First-principles data

platinum(II) sulfide (space group P42/m) | hybrid DFT (HSE06) | calculated band gap: 1.3 eV; vs experimental value: PtS (P42/mmc): band gap 0.64 eV (thermal gap)
HfSc2N3 (space group Immm) | DFT (r2SCAN) | shear modulus: 184 GPa | Young's modulus: 439 GPa
AlHf3B8 (space group P6/mmm), spin-orbit: if heavy | the Boltzmann equation for a metal (r2SCAN, scaled by Ziman's formula, with PBEsol's spin-orbit correction) | phonon-limited resistivity at 77 K by Ziman's formula in r2SCAN, with any correction for spin-orbit coupling: 0.88 μΩ cm
cesium trivanadate (space group P21/m) | r2SCAN+U | calculated band gap: 2.4 eV
Mo3Al4Mn2BeMgO16 (space group P3m1) | hybrid DFT (HSE06) | net magnetic moment: 0.0 μB/atom
La4Si2O7S3 (space group I41/amd) | an optimally tuned hybrid with spin-orbit coupling | calculated band gap: 4.5 eV
NH4PbF3 (space group R3c) | optB86b-vdW | formation energy: -1.4 eV/atom
CaSrO2 (space group P4/mmm) | DFT (r2SCAN) | lattice thermal conductivity along a at 300 K by the Boltzmann equation in r2SCAN: 7.02 W/(m K) | lattice thermal conductivity along b at 300 K by the Boltzmann equation in r2SCAN: 7.02 W/(m K) | lattice thermal conductivity along c at 300 K by the Boltzmann equation in r2SCAN: 6.26 W/(m K) | free path beyond which half of the heat is carried at 300 K by the Boltzmann equation in r2SCAN: 30.6 nm | mean lattice thermal conductivity with one isotope of each element at 300 K by the Boltzmann equation in r2SCAN: 6.80 W/(m K) | share of the heat-carrying phonons' scattering that is by four-phonon collisions at 300 K by the Boltzmann equation in r2SCAN: 16.0 %